Crystal; Symmetry; System; Functional; Remark; Result
HfSSe; P2_1/m, no. 11; two-dimensional structure, 3 layers; rev-vdW-DF2; -; IP 6.06 eV
C5Si3Sn2; R3m, no. 160; gallium dopant on a silicon site (Ga_Si) (site 2 of 3), 1 in 9; DFT (PBE); doubtful: it includes the strain energy of another functional's geometry; energy of substitution 1.51 eV
FeS2Ti; P-3m1, no. 164; -; DFT-LDA; -; calculated energy band gap 0.00 eV
hexagonal GeSb4Te7; P-3m1; Bi substituting for Sb (site 1 of 2), 1 in 16; r²SCAN+rVV10; -; energy of substitution -0.30 eV
HgO2Zn; Cmmm, no. 65; (110) surface, 18.3 Å film; r2SCAN meta-GGA; -; WF 5.84 eV
HfSb2Zn; R3m, no. 160; (11-20) surface, 6.8 Å film; PET-OMat-S (machine-learned potential); -; surface energy 0.35 J/m²
SiO2; P21; neutral O vacancy (site 1 of 4), 36-atom cell, O-rich; DFT (PBEsol); doubtful; E_f 5.11 eV
SeTe2; C2, no. 5; (100) surface, 18.0 Å film; DFT (PBEsol); -; surface energy 0.23 J/m²
Sn3S5Se; P3m1; neutral S vacancy (site 1 of 5), 36-atom cell, from the pure elements; SevenNet-l3i5+D3(BJ) (machine-learned potential); -; E_f 1.71 eV
Al2As4In3P; R3m, no. 160; (11-20) surface, 8.4 Å film; SevenNet-0 (machine-learned potential); -; surface energy 0.42 J/m²
rock-salt GeC; Fm-3m; (001) surface, 6.5 Å film; PET-OMat-S (machine-learned potential); -; surface energy 0.73 J/m²
Be2Na2O3; P2_1/c, no. 14; (001) surface, 9.8 Å film; r2SCAN meta-GGA; -; calculated lowest direct bandgap 3.719 eV